First-principles data

1. gaseous Fe(MeCp)2: PBE0-D3(BJ) d_min(Fe-C), central atom to ligand 2.030 angstrom, d_max(Fe-C), center to ligand 2.039 angstrom, IAO partial charge of the central Fe atom 0.79 e, Bader charge of the central Fe atom 0.78 e
2. gaseous Fe(CO)4(PH3)⁺, doublet, cation of: tetracarbonyl(phosphine)iron: ωB97X-D3(BJ) shortest Fe–C bond length (central atom to ligand) 1.871 angstrom, longest Fe–C distance from the central atom to a ligand 1.913 angstrom, distance between Fe and P 2.271 angstrom, smallest C–Fe–C bond angle 90 deg, largest angle subtended at Fe by two C atoms 169 deg, minimum bond angle θ(C–Fe–P) 88 deg
3. gaseous Fe(CO)4(py), py: pyridine: PBE0-D3(BJ) d_min(Fe-C), central atom to ligand 1.758 angstrom, d_max(Fe-C), center to ligand 1.786 angstrom, R(Fe-N), central atom-ligand 2.042 angstrom, IAO partial charge of the central Fe atom 0.55 e, Bader charge of the central Fe atom 0.78 e
4. gaseous FeCpCl(CO)2: PBE0-D3(BJ) d_min(Fe-C), central atom to ligand 1.768 angstrom, d_max(Fe-C), center to ligand 2.111 angstrom, R(Fe-Cl), central atom-ligand 2.261 angstrom, IAO partial charge of the central Fe atom 0.74 e, Bader charge of the central Fe atom 0.91 e
5. gaseous FeCp2⁺, doublet, cation of: bis(cyclopentadienyl)iron: ωB97X-D3(BJ) shortest Fe–C bond length (central atom to ligand) 2.058 angstrom, longest Fe–C distance from the central atom to a ligand 2.116 angstrom, ∠Cp–Fe–Cp 180 deg
6. gaseous FeCp(SiH3)(CO)2⁺, doublet, cation of: dicarbonyl(cyclopentadienyl)(silyl)iron: ωB97X-D3(BJ) shortest Fe–C bond length (central atom to ligand) 1.843 angstrom, longest Fe–C distance from the central atom to a ligand 2.121 angstrom, distance between Fe and Si 2.390 angstrom, angle between two Fe–C bonds 103 deg, C–Fe–Ct angle (Ct = cyclopentadienyl centroid) 128 deg, minimum bond angle θ(C–Fe–Si) 79 deg
7. gaseous Fe(CO)4(NH3)⁺, doublet, cation of: amminetetracarbonyliron: ωB97X-D3(BJ) shortest Fe–C bond length (central atom to ligand) 1.853 angstrom, longest Fe–C distance from the central atom to a ligand 1.936 angstrom, distance between Fe and N 2.071 angstrom, smallest C–Fe–C bond angle 89 deg, largest angle subtended at Fe by two C atoms 169 deg, minimum bond angle θ(C–Fe–N) 90 deg
8. gaseous FeCpCl⁺, quartet, cation of: chloro(cyclopentadienyl)iron: ωB97X-D3(BJ) (remark: a ground state's spin is unsure) shortest Fe–C bond length (central atom to ligand) 2.207 angstrom, longest Fe–C distance from the central atom to a ligand 2.299 angstrom, distance between Fe and Cl 2.080 angstrom, Cl–Fe–Ct angle (Ct = cyclopentadienyl centroid) 178 deg
9. gaseous Fe(CO)5, name: pentacarbonyliron: ωB97X-D3(BJ) shortest Fe–C bond length (central atom to ligand) 1.805 angstrom, longest Fe–C distance from the central atom to a ligand 1.815 angstrom, smallest C–Fe–C bond angle 90 deg, largest angle subtended at Fe by two C atoms 180 deg
10. gaseous Fe(CO)4(OH2), name: aquatetracarbonyliron: ωB97X-D3(BJ) shortest Fe–C bond length (central atom to ligand) 1.771 angstrom, longest Fe–C distance from the central atom to a ligand 1.817 angstrom, iron–oxygen distance (centre to ligand) 2.129 angstrom, smallest C–Fe–C bond angle 90 deg, largest angle subtended at Fe by two C atoms 122 deg, minimum bond angle θ(C–Fe–O) 89 deg
11. gaseous FeCpMe(CO)⁺, quartet, cation of: carbonyl(cyclopentadienyl)(methyl)iron: ωB97X-D3(BJ) (remark: a ground state's spin is unsure) shortest Fe–C bond length (central atom to ligand) 1.946 angstrom, longest Fe–C distance from the central atom to a ligand 2.270 angstrom, angle between two Fe–C bonds 104 deg, minimum carbon–iron–cyclopentadienyl angle 123 deg, greatest angle between the Fe–C and Fe–Cp vectors 133 deg
12. gaseous Fe(iPrCp)2: PBE0-D3(BJ) d_min(Fe-C), central atom to ligand 2.032 angstrom, d_max(Fe-C), center to ligand 2.044 angstrom, IAO partial charge of the central Fe atom 0.78 e, Bader charge of the central Fe atom 0.78 e
13. gaseous Fe(allyl), name: (allyl)iron: ωB97X-D3(BJ) (remark: a ground state's spin is unsure) shortest Fe–C bond length (central atom to ligand) 2.209 angstrom, longest Fe–C distance from the central atom to a ligand 2.220 angstrom